Compound, Space group, System, Theory, Calculated band gap [eV], expt.
Li4Cd2SnGeS8, Pm, P = 1 GPa, PBE0@PBE, 3.94, -
tantalum dioxide fluoride, P4/mmm, uniaxially strained by -3.6% along [001], HSE06@PBE, 3.32, "unstrained TaO2F (Pm-3m): optical gap = 4.1 eV (powder, diffuse reflectance)"
thorium titanate, C2/c, uniaxially strained by -1% along [010], DFT-HSE06, 4.90, -
Pb2ZrSnO6, R3m, uniaxially strained by -1.5% along [0001], HSE06@PBE, 4.43, -